Computed values

According to DFT-PBE, GeSi2N4 [P21/m] (+0.8% biaxial strain in the (001) plane) has a calculated bandgap energy of 3.30 eV.